Computed values

| compound | space group | system | functional | result |
|---|---|---|---|---|
| Zn2Ta3N | P4132 | - | vdW-DF3-opt2 | E_form -0.62 eV per atom |
| CsAuTeSe2 | C2/c | (001) surface, 3.6 Å film | HSE06 hybrid DFT | ionization energy 5.29 eV |